We ran r²SCAN on BiLaSr (Imm2, #44) and found that its mean distance from La to its 5 nearest neighbours is 3.500 Å.